DFT results

Mn3Fe2Co, (010) film, about 8 Å thick (on the ordered crystal's own axes), with Pt for the outermost Mn | r²SCAN (remark: doubtful: the cells may be in different spin or electronic states, so their differences needn't come from the stated change) | electron spin polarization in an energy window around EF -13.01 % | largest single-site spin moment (m_max) 3.631 μB
BaRhF6 (R-3m), sulfur replacing fluorine, 1/18 substitution | DFT-LDA (remark: doubtful: the smearing may have much effect on the result) | electron spin polarization in an energy window around EF -18.54 % | total spin magnetic moment of the cell 1.077 μB | largest single-site spin moment (m_max) 0.496 μB
Co3Zn(11-20) surface (P-6m2), d_slab = 5.0 Å | r2SCAN+rVV10 (remark: doubtful) | electron spin polarization in an energy window around EF -46.17 %
Ru2CoCu2Al5 (P4mm), nickel replacing cobalt, 1/4 substitution | GGA-PBEsol | electron spin polarization in an energy window around EF -1.01 % | largest single-site spin moment (m_max) 0.383 μB
CrAl12, (001) film, about 8 Å thick, with gallium in place of the outermost aluminum | rMS-RPBEl | electron spin polarization in an energy window around EF -5.55 %
CrIr3(111) surface (Pm-3m), d_slab = 6.5 Å | mBEEF (remark: doubtful) | electron spin polarization in an energy window around EF 11.20 %
MgV2Ga4 (I4/mmm), tantalum replacing vanadium, 1/8 substitution | GGA-PBEsol (remark: doubtful) | electron spin polarization in an energy window around EF -1.21 % | total spin magnetic moment of the cell 0.198 μB | largest single-site spin moment (m_max) 0.977 μB
cubic Mo4GaS8, selenium replacing sulfur (3-fold site), 3.12% Se doping | GGA-PBEsol | electron spin polarization in an energy window around EF -3.05 % | total spin magnetic moment of the cell 1.246 μB | largest single-site spin moment (m_max) 0.061 μB
Ti6Ga2C (Fm-3m), Al substituting for Ga, 1 in 8 | GGA-PBEsol (remark: doubtful: the average over energy may be far from the value at the Fermi level itself, and can even change the other way) | electron spin polarization in an energy window around EF -3.22 %
Ti2MnTe6, arsenic replacing tellurium (next to 2 Mn and 1 Ti) in a sheet, 1/18 substitution | HISS (remark: doubtful) | electron spin polarization in an energy window around EF 38.96 % | total spin magnetic moment of the cell 9.773 μB
CrMn5Fe2 (I4/mmm) | r²SCAN (remark: doubtful) | electron spin polarization in an energy window around EF -34.64 % | largest single-site spin moment (m_max) 3.528 μB
MnFe2PdNi2(110) surface (P4mm), d_slab = 3.7 Å | r²SCAN (remark: doubtful) | electron spin polarization in an energy window around EF -58.33 %
cubic Laves phase NbCo2, lutetium replacing niobium, 1/8 substitution | r²SCAN | electron spin polarization in an energy window around EF -7.20 % | largest single-site spin moment (m_max) 1.591 μB
FePt3Ga(001) surface (C2/c), d_slab = 6.6 Å | HSE (remark: doubtful) | electron spin polarization in an energy window around EF 26.08 %
Co2FeSi (Fm-3m), W substituting for Fe, 1 in 8 | MVS (remark: doubtful) | electron spin polarization in an energy window around EF -6.79 %
VNbO4 (Pbcn), (010) surface, 11.5 Å film | GGA-PBEsol | electron spin polarization in an energy window around EF 99.25 % | largest single-site spin moment (m_max) 1.375 μB